{"formula": "InGaN2", "sg": "Pmc21", "case": "(010)-oriented surface, 17.7 Å film", "xc": "PBE", "mean NN distance [Å]": 2.008, "extent of the slab's atomic coordinates along the surface normal [Å]": 15.59, "shortest interatomic distance [Å]": 1.955}
{"formula": "C14 Laves phase TaCo2", "case": "(10-10)-oriented surface, 12.4 Å film", "xc": "PBE", "mean NN distance [Å]": 2.461, "extent of the slab's atomic coordinates along the surface normal [Å]": 11.10, "shortest interatomic distance [Å]": 2.247}